Simulation summary

Na<sub>2</sub>LiTlI<sub>4</sub> in Cmmm (+1% biaxial strain in the (010) plane) was studied in r²SCAN, where its static dielectric constant equals 15.7. Within PBEsol, ScGa<sub>2</sub>AlN<sub>4</sub> in R-3m is found to have a static dielectric constant of 41.8. MgTa2O6 in P42/mnm (+3% biaxial strain in the (001) plane) was studied in r²SCAN, where its static dielectric constant equals 37.6. Experiment gives unstrained MgTa2O6 (P42/mnm) a static permittivity of 28 (ceramic, 298 K). Pb<sub>2</sub>HfZrO<sub>6</sub> in R3 was studied in r²SCAN, where its static dielectric constant equals 14.9.